Calculated properties

With r²SCAN, we obtain for TiMoSi<sub>2</sub>C<sub>4</sub> (P3m1) a density of states within about 0.4 eV of the Fermi level of 0.324 states/eV per atom.

Calculations on a neutral vacancy on the Cs sublattice (V<sub>Cs</sub>) in CsK<sub>2</sub>Cu<sub>3</sub>Sb<sub>2</sub> (R-3m) (32-atom cell, chemical potentials of the pure elements) with GGA-PBEsol (remark: doubtful) yield a defect formation energy of 1.73 eV.

With r2SCAN+rVV10, we obtain for PdGeS<sub>2</sub>Se (C2/m) a lattice constant a of 14.32 Å, a lattice constant b of 3.503 Å, a lattice constant c of 9.363 Å, a density of 4.777 g/cm³, a mean distance to the nearest neighbour of 2.284 Å and a β of the conventional cell of 107.5 °.

Calculations on CoB<sub>2</sub>O<sub>4</sub> (C2/c) with BEEF-vdW (remark: not the ground state) yield a largest spin moment on one atom of 2.624 μB.

Calculations on Cu3Al2InSe6 (C2) with HSE06+D3(BJ) yield a volume of 20.5 Å³ per atom.

Calculations on the (010) surface of BeHgZnTe3 (Imm2) (6.4 Å film) with HSE yield a theoretical band gap of 1.77 eV.

With r²SCAN, we obtain for C substituting for P (C<sub>P</sub>) (6-fold site) in TiCo<sub>6</sub>P<sub>4</sub> (P-6m2) (site fraction 1/12) a density of states within about 0.4 eV of the Fermi level of 0.724 states/eV per atom.

With HSE, we obtain for NbNi4P2 (P42/mnm) a theoretical band gap of 0.00 eV.

Calculations on a (010) film of LaPTe (about 8 Å thick (on the ordered crystal's own axes), with Se for the outermost Te) with HISS+SOC yield a theoretical smallest direct gap of 0.419 eV.

Calculations on Na3Sr3La3OF17 (P1) with vdW-DF-cx yield a theoretical widest gap near the Fermi level of 4.563 eV and a theoretical gap between filled and empty levels of 0.686 eV.

Calculations on a neutral Se antisite on the Ge site (Se<sub>Ge</sub>) (site 5 of 7) in Ge<sub>7</sub>S<sub>3</sub>Se<sub>2</sub>Te<sub>2</sub> (Cm) (42-site supercell) with GGA-PBEsol yield a mean outward shift of the defect site's first shell of neighbours of 0.186 Å and a largest shift of a host atom of 0.893 Å.

Calculations on La substituting for Y (La<sub>Y</sub>) in MgY<sub>2</sub>Ni<sub>9</sub> (C2/m) (site fraction 1/6) with r²SCAN yield a density of states within about 0.4 eV of the Fermi level of 0.785 states/eV per atom, a spin polarisation near the Fermi level of -38.05 %, a net spin moment of the cell of 6.985 μB and a largest spin moment on one atom of 0.438 μB.

With HISS, we obtain for a (11-20)-oriented surface of Co<sub>3</sub>Cu (R-3m) (d<sub>slab</sub> = 4.9 Å) a theoretical band gap of 0.00 eV.

Calculations on a (001)-cut slab of MgZrN<sub>2</sub> (~11 Å thick ({11-20} of the parent hexagonal lattice)) with HSE yield a theoretical band gap of 2.52 eV.

Calculations on a (100)-oriented surface of ordered Hf<sub>0.5</sub>Zr<sub>0.5</sub>NbSi (I4mm) (d<sub>slab</sub> = 5.7 Å) with vdW-DF3-opt1 yield a theoretical band gap of 0.00 eV.

Calculations on the (100) surface of Ir3Pt (I4/mmm) (5.8 Å film) with GGA-PBEsol yield a density of states within about 0.2 eV of the Fermi level of 1.373 states/eV per atom.

With PET-OMat-S (machine-learned potential), we obtain for Cu substituting for Cr in TaCrB4 (P6/mmm) (1 in 4) a substitution energy of 2.11 eV.

Calculations on Mo<sub>6</sub>S<sub>7</sub>Br (R-3) (well-separated dopants) with MACE-MPA-0 (machine-learned potential) yield an interaction energy of the pair (negative for attraction) of -0.031 eV.

Calculations on Br substituting for Te (Br<sub>Te</sub>) in B2 NpTe (site fraction 1/16) with GGA-PBEsol yield a lattice constant a of 3.692 Å, a mean distance from the doped site to its 8 nearest neighbours of 3.224 Å and a change in volume per atom of -0.247 %.

With vdW-DF3-opt2, we obtain for a (110)-oriented surface of SrCa<sub>2</sub>Al (P4/mmm) (d<sub>slab</sub> = 5.3 Å) a density of states within about 0.2 eV of the Fermi level of 1.077 states/eV per atom.

With r²SCAN, we obtain for orthorhombic SrCuO<sub>2</sub> a density of states within about 0.4 eV of the Fermi level of 0.176 states/eV per atom.

With MACE-MPA-0 (machine-learned potential), we obtain for La<sub>6</sub>Ru<sub>2</sub>Zn (C2/m) (remark: without LO-TO splitting) a top optical phonon of 145 cm⁻¹.

Calculations on MgAu<sub>8</sub>Al<sub>2</sub> (P-1) with r²SCAN yield a lattice constant a of 4.068 Å, a lattice constant b of 6.619 Å and a lattice constant c of 7.594 Å.

With GGA-PBEsol, we obtain for GdPd<sub>4</sub>In (F-43m) a density of states within about 0.4 eV of the Fermi level of 0.575 states/eV per atom, a spin polarisation near the Fermi level of -11.83 % and a largest spin moment on one atom of 6.979 μB.

Calculations on a (010)-oriented surface of YNbN<sub>2</sub>O (Pmc2<sub>1</sub>) (d<sub>slab</sub> = 6.2 Å) with r²SCAN yield an ionization potential of 5.45 eV.

With LDA, we obtain for S substituting for N (S<sub>N</sub>) (site 3 of 3) in Ti<sub>2</sub>Nb<sub>2</sub>CN<sub>3</sub> (P4mm) (site fraction 1/12) a density of states within about 0.4 eV of the Fermi level of 0.437 states/eV per atom.

Calculations on RhSb<sub>3</sub>Se<sub>8</sub> (R-3m) with rMS-RPBEl (remark: doubtful: it includes the strain energy of another functional's geometry) yield an energy of formation of -0.15 eV per atom.

Calculations on a neutral Ar interstitial (Ar<sub>i</sub>) in Sr<sub>2</sub>Rh<sub>4</sub>AgSn<sub>3</sub> (P-4m2) (30-atom cell, chemical potentials of the pure elements) with PET-MAD-S 1.6 (machine-learned potential) yield a defect formation energy of 4.55 eV.

Calculations on a (11-20)-oriented surface of ordered Ga<sub>0.8</sub>Al<sub>0.2</sub>P (R3m) (d<sub>slab</sub> = 7.7 Å) with HSEsol yield an ionization potential of 5.93 eV.

With r²SCAN, we obtain for a (110)-oriented surface of Rh<sub>3</sub>Co<sub>7</sub> (Amm2) (d<sub>slab</sub> = 5.8 Å) a work function of 4.50 eV.

With vdW-DF, we obtain for Mg<sub>5</sub>Ni (P-62m) a density of states within about 0.4 eV of the Fermi level of 0.435 states/eV per atom.

With r²SCAN, we obtain for the (10-11) surface of Ca2PbBr6 (P-31m) (9.0 Å film) a theoretical band gap of 3.97 eV.